Calculated properties

Q: What does one-shot HSE06 on r2SCAN+rVV10 orbitals and geometries give for a free-standing (110) film of 6 cation layers cut from tetragonal (P42/nmc) HfO2 (indexed on a 3.6 × 3.6 × 5.2 Å cell, with 2 HCl taken up on each face per 26 Å² cell) (remark: not checked against measurements; it may have no barrier to the lower form; the bare film was held to its symmetry; only metastable)?
A: The adsorption energy per HCl relative to the bare film (negative if favorable) is -1.415 eV.

Task: estimate the LDA on r2SCAN+rVV10 geometries result for free-standing ZrO2(111) (cubic P-43m parent phase, thickness of 5 cation layers) (adsorbate density 4 H2O/45 Å² on each face) (remark: the same calculation in r2SCAN+rVV10 missed its lab check; the film left that phase as it relaxed, and what it became depends on the search; the bare film was held to its symmetry).
Answer: adsorption energy per H2O relative to the bare film (negative if favorable) -1.445 eV

Q: What does LDA on r2SCAN+rVV10 geometries give for a vacuum-separated Hf0.5Zr0.5O2 (011) slab containing 8 cation planes and constructed from the non-centrosymmetric orthorhombic structure (space group Pca2_1) (polar c axis, alternating Hf and Zr planes, 1 O per 37 Å² cell on each surface replaced by 2 F apiece, surfaces labeled by the as-cut polarization) (remark: not checked against measurements; the film left that phase as it relaxed, and what it became depends on the search; rough, as the bare film leaves this phase)?
A: The surface reaction energy for HF on the bare film, per O swapped for 2 F with H2O eliminated (negative if downhill) is -2.274 eV.